First-principles data

According to r2SCAN, HfSiO4 (P-6m2) (+2% biaxial strain in the (10-10) plane, other dimensions held) has a lowest optical phonon at the zone centre (negative if imaginary) of 42.49 cm⁻¹, a mean electronic relative permittivity of 2.164 and a long-wavelength refractive index (mean over directions) of 1.471. As measured, unstrained HfSiO4 (phase not stated) has an electronic permittivity of 3.8.

At the SevenNet-l3i5 (machine-learned potential) level, PdNi2Co3 (P-3m1) shows a lowest optical phonon at the zone centre (negative if imaginary) of 63.50 cm⁻¹.